pseudobrookite magnesium dititanate was studied in r2SCANh, where its net spin moment equals 0.00 Bohr magnetons per atom.